Compound, Case, Theory, Remark, "Free-surface segregation energy in rhodium, solute on the Rh fracture surface, referenced to a bulk substitutional site (negative if bound) [eV]"
Mn impurity at the coincidence interface of (111)-oriented Rh and (0001)-oriented Ti, "one solute atom per 1.00 nm², with Ti strained 1.6% and 1.6% to fit a 16:13 surface-cell match at 13.9° rotation", DFT-r2SCAN, "not checked against measurements; an idealized interface, with no sites tried inside the Ti; the conductor would break within itself first", -0.30